DFT results

| compound | symmetry | case | functional | remark | result |
|---|---|---|---|---|---|
| AlBP2 | Cm | (010) surface, 8.3 Å film | WC | - | calculated band gap 0.00 eV |
| SnSiO₄ | Cmmm | neutral oxygen vacancy (4-fold site), 24-atom cell | DFT-LDA | doubtful: a label or description may not fit the structure that was computed | calculated widest gap near the Fermi level 2.310 eV; calculated gap between filled and empty levels 2.310 eV |
| InSbSTe₂ | R3m | 2D form, 1 layer | PBE+D3(BJ) | - | cleavage energy 0.44 J/m² |
| Sr₂PdO₃(001) slab | Immm | 12.7 Å film | HSE06@PBE | - | calculated band gap 2.03 eV |
| Li₂NbBiO₆(11-20) slab | R-3 | 5.2 Å film | vdW-DF-cx | doubtful: it includes the strain energy of another functional's geometry | surface energy 1.02 J/m² |
| Bi₃SbSe₆ | - | neutral selenium vacancy (site 2 of 6) in a sheet, 20-atom cell | TPSS | doubtful | electron affinity 4.61 eV |
| W₂Mo₂TeS₃Se₄ | Pm | - | PBE+D3(BJ) | doubtful | mean electron mass 0.68 electron masses |
| SnGe4Si | P3m1 | (11-20) surface, 6.2 Å film, hydrogen-capped | rev-vdW-DF2 | - | ionization potential 4.83 eV |